Calculated properties

When a neutral Ga vacancy (V_Ga) (site 2 of 3) in Ga₆PAs₅ [P4̄m2] (24-atom supercell, referenced to the pure elements) is calculated with r2SCAN-L (remark: doubtful: it includes the strain energy of another functional's geometry), the formation energy is 3.4 eV. When a neutral Co-on-Nb antisite defect (Co_Nb) (next to 12 Co and 4 Nb) in ordered Ta₀.₂₅Nb₀.₇₅Co₂ [P3m1] (36-atom supercell, referenced to the pure elements) is calculated with GGA-PBEsol, the formation energy is 0.5 eV. When a neutral La self-interstitial (Laᵢ) in Rh₄La₂MgSi₃ [P4̄m2] (30-atom supercell, referenced to the pure elements) is calculated with r2SCAN+rVV10 (remark: doubtful: it includes the strain energy of another functional's geometry), the formation energy is 3.5 eV. When a neutral Ca vacancy (V_Ca) in La₂CaSe₄ [P2/m] (28-atom supercell, referenced to the pure elements) is calculated with MACE-MPA-0+D3(BJ) (machine-learned potential), the formation energy is 4.8 eV. We ran DFT-LDA on a neutral Cu-on-Rh antisite defect (Cu_Rh) in Cu₂RhMg [P4/mmm] (32-atom supercell, referenced to the pure elements) (remark: doubtful: it includes the strain energy of another functional's geometry) and found that its formation energy is 0.3 eV. When a neutral W-on-Nb antisite defect (W_Nb) (site 2 of 2) in WNbS₄ [R3m] (36-atom supercell, referenced to the pure elements) is calculated with r²SCAN (remark: doubtful: it includes the strain energy of another functional's geometry), the formation energy is 0.7 eV. We ran DFT-LDA on a neutral Si self-interstitial (Siᵢ) in PdZr₂Si₂ [P4/mbm] (40-atom supercell, referenced to the pure elements) (remark: doubtful: it includes the strain energy of another functional's geometry) and found that its formation energy is 0.4 eV. We ran GGA-PBEsol on a neutral La vacancy in LaYO3 [P-6m2] (45-atom cell, from the pure elements) (remark: doubtful) and found that its formation energy is 10.3 eV. We ran HSE on a neutral Pt vacancy (Vac_Pt) (next to 6 Se) in a sheet of Pt₂VSSe₅ (27-atom supercell, referenced to the pure elements) and found that its formation energy is 2.8 eV. When a neutral Ni-on-Ge antisite defect (Ni_Ge) in Ni₅GeS₂ [I4/mmm] (32-atom supercell, referenced to the pure elements) is calculated with r²SCAN (remark: doubtful: it includes the strain energy of another functional's geometry), the formation energy is 1.4 eV. When a neutral In vacancy (site 4 of 5) in In5Al3PSb7 [Pm] (32-atom cell, from the pure elements) is calculated with HSE (remark: doubtful: it includes the strain energy of another functional's geometry), the formation energy is 3.4 eV. When a neutral Sr vacancy (V_Sr) in Dion–Jacobson phase Nb₃Sr₂CsO₁₀ (32-atom supercell, referenced to the pure elements) is calculated with GGA-PBEsol (remark: doubtful), the formation energy is 9.3 eV.